At the DFT (r2SCAN) level, Pt2 Zn1 Zr2 (space group No. 127) shows a volume-normalised absorption cross-section of a small spherical particle in water over 400–700 nm of 14 μm²/μm³ and a volume-normalised absorption cross-section of a small spherical particle in water over 700–1350 nm of 5.4 μm²/μm³.

According to DFT (r2SCAN), Al1 Ga9 In2 (space group No. 123) has an Al quadrupolar coupling magnitude of 2.77 MHz and a highest ν$_{NQR}$(Al) of 0.832 MHz.